First-principles data

At the r2SCAN on HSE06 geometries level, Al on Si's site next to a vacancy of Si in diamond cubic Si (space group Fd-3m) (charge 0, spin 1/2, about C2h symmetry, nucleus: Si with 3 Si at 2.35 to 2.40 Å and 1 Al at 2.78 Å, 3.69 Å from the atom with the most spin, mean of 4 alike) (remark: sensitive to the k-mesh) shows a site spin magnetisation (Voronoi-cell integration) of 0.054 electrons.